Simulation summary

IrNiTa$_2$P$_2$ (Pmn2$_1$, no. 31), 2 + 2 superlattice | MACE-MPA-0 (machine-learned potential) | formation energy -0.71 eV per atom
Zr$_2$Hf$_2$C$_2$SeS (P3m1, no. 156), 2 + 2 superlattice | PET-OMAD-S (machine-learned potential) | volume 15.2 Å³ per atom
BaSi2 (P6/mmm) | HSE06 hybrid DFT | formation energy -0.33 eV per atom; vs experiment: BaSi2 (Pnma): formation enthalpy = -36.6 kcal/mol (298 K)
RuIn2 (P4/mmm) | PBEsol+DMFT | largest lasting moment of a d shell in the paramagnet 0.088 μB | largest instantaneous moment of a d shell 1.455 μB | mass enhancement of the quasiparticles 1.140